ordered Hf0.5Ti1.5Cu (P4mm), (1 1 0) surface, 8.4 Å thick film by r²SCAN+SOC => work function 4.03 eV
NbRu6Al5 (Immm), (0 0 1) surface, 12.7 Å thick film by r²SCAN+SOC => work function 4.72 eV
Ta2WB2 (P4/mbm), (100) surface, 18.2 Å film by HSE06 => work function 4.27 eV
Ag4In (R-3m), (10-11) surface, 5.1 Å thick film by r2SCAN => work function 4.13 eV
V11Ru (Immm), (0 0 1) surface, 18.7 Å thick film by HSE06 => work function 4.97 eV
NbNiTe5 (Cmcm), atomically thin sheet, 1 monolayer by BEEF-vdW => work function 4.98 eV
Hf5Fe4Zn (P4/mmm), (1 1 0) surface, 8.8 Å thick film by PBEsol => work function 4.34 eV
Mn2CoZn, film with its surfaces parallel to the (110) planes, thickness ~8 Å, Hg replacing the outermost Zn atoms by HSE12s (remark: doubtful) => work function 4.33 eV
TiSn2Pt2Se10, neutral Se vacancy defect (VSe) (next to 1 Pt and 2 Sn) in a sheet, supercell of 30 atoms by HSE06 => work function 5.16 eV
Au2Sn (I4/mmm), (1 0 1) surface, 6.8 Å thick film by SOGGA (remark: doubtful) => work function 4.38 eV
BaZnSn2 (Cmcm), (0 0 1) surface, 7.1 Å thick film by HSE06 (remark: doubtful) => work function 3.88 eV
W2GeSi3 (Immm), (010) surface, 4.0 Å film by r2SCAN => work function 4.56 eV
ordered ZrIn0.5Al0.5 (I-4m2), (1 0 0) surface, 6.2 Å thick film by BLYP => work function 3.41 eV
YScAu2Ge2 (P3m1), (11-20) surface, 4.4 Å film by rMS-RPBEl => work function 4.01 eV
MoCr (Fd-3m), (110) surface, 8.5 Å film by HSE06 (remark: doubtful) => work function 4.74 eV
ScPdCuSn (F-43m), (1 1 0) surface, 4.5 Å thick film by BLYP => work function 3.18 eV
Sc4RuZnGa2 (R-3m), (10-10) surface, 6.7 Å thick film by r2SCAN => work function 3.52 eV
YRuCo2Ga4 (R-3m), (10-10) surface, 3.5 Å thick film by LDA => work function 4.09 eV
Pd4P (I41/a), (0 0 1) surface, 8.3 Å thick film by r2SCAN => work function 4.50 eV
BaFe2H6 (P6/mmm), (10-11) surface, 6.2 Å thick film by PBEsol => work function 3.29 eV
ZrTa2NbN4 (P-6m2), (11-20) surface, 6.0 Å film by r2SCAN => work function 3.90 eV
Ta2Nb2CrN5 (I4mm), (1 1 0) surface, 8.6 Å thick film by BEEF-vdW (remark: not the ground state) => work function 3.42 eV
Ta5Ru3 (P4/mmm), (110) surface, 11.2 Å film by r2SCAN => work function 4.49 eV
AuInSn (F-43m), (1 1 0) surface, 9.3 Å thick film by r²SCAN+SOC (remark: doubtful) => work function 4.35 eV
La2Zr3Zn2 (R3m), (11-20) surface, 5.1 Å thick film by r2SCAN => work function 3.15 eV
pyrite-type RhO2, (1 1 0) surface, 10.2 Å thick film by HSE06 => work function 6.04 eV
Ca6Zn5Ga (Cmmm), (0 1 0) surface, 22.9 Å thick film by vdW-DF => work function 2.03 eV
Bi2Sb2Ga2Te9, Ge-on-Sb substitution (GeSb) in a sheet, 1 of 4 replaced by r2SCAN => work function 4.97 eV
YPd4Sb2 (P42/mnm), (0 0 1) surface, 8.6 Å thick film by PBEsol => work function 4.59 eV
Ni5Cu (P-6m2), (11-20) surface, 6.1 Å thick film by r2SCAN => work function 4.48 eV
Zr2Ge, film with its surfaces parallel to the (100) planes, thickness ~8 Å, Sb replacing the outermost Ge atoms by GAM => work function 3.58 eV
Ru2NiCu (P4/mmm), (1 1 0) surface, 3.6 Å thick film by HSE06 => work function 4.54 eV